Calculated properties

When LaPtI in P2_13, #198 (wavelength: 530, thickness: 600, diameter: 10, bias: 0.5, gap: HSE06, bands: semilocal) is calculated with a photodiode's simulation (drift-diffusion, with HSE06's gap and AMSET on r²SCAN's bands), the quantum efficiency η at λ = 530 nm is 0.00 % and the efficiency-bandwidth product is 0.00 GHz.